[WC] tetragonal VWSn(110) (I4/mmm, no. 139), 8.9 Å slab (remark: doubtful): work function = 4.53 eV
[r²SCAN] TiMnSb (Pnma), (100) surface, 13.4 Å film (remark: doubtful): work function = 3.74 eV
[HISS] monoclinic TiBi4(001) (C2/c, no. 15), 9.0 Å slab: work function = 4.25 eV
[r²SCAN] RhIn2, (10-10) film, about 13 Å thick, with Ga for the outermost In: work function = 4.49 eV
[r²SCAN] tetragonal CsCo2S2(100) (I4/mmm, no. 139), 5.6 Å slab (remark: doubtful): work function = 3.15 eV
[HSE06] HfSe2, Cl incorporated on the Se sublattice in a sheet, 1/32 substitution (remark: doubtful: the k-mesh, or the interpolation on it, may be too coarse): work function = 4.87 eV
[r2SCAN+SOC] tetragonal LaRu2GeSi(100) (I4mm, no. 107), 4.2 Å slab: work function = 4.06 eV
[r2SCAN+SOC] orthorhombic Ti3MoPt(001) (Cmcm, no. 63), 6.6 Å slab: work function = 4.47 eV
[r²SCAN] Mg6Ir2Rh, film, in (0001) orientation,, slab thickness of about 8 Å, indexed in the ordered cell, Mg atoms nearest the surface replaced with In: work function = 3.68 eV
[PBEsol] IrB, (11-20) film, about 14 Å thick, with Rh for the outermost Ir: work function = 5.13 eV
[PBEsol] monoclinic Au3GaSn(010) (P21/m, no. 11), 6.3 Å slab: work function = 4.68 eV
[HSE06] rhombohedral TiTaCN(11-20) (R3m, no. 160), 4.6 Å slab: work function = 3.79 eV
[PBEsol] HfSb2 (I4/mcm), (101) surface, 6.8 Å film: work function = 4.44 eV
[PBEsol] orthorhombic TiNi2CuAl2(010) (Amm2, no. 38), 6.3 Å slab: work function = 4.57 eV
[PBEsol+D3(BJ)] Bi2S2Se, Br incorporated on the Se sublattice in a sheet, 1/7 substitution: work function = 4.82 eV
[HSEsol] hexagonal Mg2Ni3As(10-10) (P63/mmc, no. 194), 8.6 Å slab: work function = 3.91 eV